r²SCAN predicts that C on the N site (C_N) (site 4 of 4) in AlGa₂N₂P in P3m1, #156 (1 in 12) has a ΔE_sub of 0.9 eV.
GGA-PBEsol gives Bi on the Ti site (Bi_Ti) (site 2 of 2) in HfO₈Ti₂V in Cmm2, #35 (1 in 4) a ΔE_sub of 5.6 eV.
r²SCAN predicts that Nb on the Ti site (Nb_Ti) in O₄SiTi in C2, #5 (1 in 6) (remark: doubtful: it includes the strain energy of another functional's geometry) has a ΔE_sub of 2.7 eV.
LDA gives Pb on the Ti site (Pb_Ti) (site 2 of 2) in N₅Ti₄Zr in C2/m, #12 (1 in 12) (remark: doubtful: it includes the strain energy of another functional's geometry) a ΔE_sub of 9.0 eV.
rSCAN predicts that Hf on the Ta site (Hf_Ta) in NbP₂Ta in P6̄m2, #187 (1 in 9) (remark: doubtful: it includes the strain energy of another functional's geometry) has a ΔE_sub of -0.3 eV.
GGA-PBEsol predicts that Cl on the Te site (Cl_Te) in Cd₄Se₃Te in P4/mmm, #123 (1 in 4) (remark: doubtful) has a ΔE_sub of -1.5 eV.
GGA-PBEsol predicts that N on the O site (N_O) (4-fold site) in HgO₂Zn in P3m1, #156 (1 in 18) has a ΔE_sub of 3.7 eV.
LDA gives Si substituting for Ge (site 2 of 2) in Ge3N4 in P31c (1 in 12) (remark: doubtful: it includes the strain energy of another functional's geometry) a ΔE_sub of -2.6 eV.